ordered Mg₀.₅Zn₀.₅S (Pna2₁), ε_biax = +0.5% in the (001) plane by hybrid DFT (HSE06) => calculated band-gap energy 3.98 eV
AlAsO4 (Fd-3m) by DD-RSH-CAM => calculated band-gap energy 7.07 eV
Ti₃WPd₂ (Cmmm), external pressure of 3 GPa by DFT (r2SCAN) => calculated band-gap energy 0.00 eV
ordered PbS₀.₆Te₀.₄ (I4̄m2) by DFT (PBEsol) (remark: doubtful: the gap is so narrow that the bands may be crossed or inverted) => calculated band-gap energy 0.05 eV
tetragonal CHN (I4mm), external pressure of 1.5 GPa by DD-RSH-CAM => calculated band-gap energy 10.76 eV
CaNi₂Si (P6₃/mmc) by DFT (PBEsol) => calculated band-gap energy 0.00 eV
ordered In₀.₂₅Ga₀.₇₅P₀.₇₅As₀.₂₅ (P3m1) by hybrid DFT (HSE06) => calculated band-gap energy 1.51 eV
orthorhombic nickel monogermanide (Pnma) by rMS-RPBEl => calculated band-gap energy 0.00 eV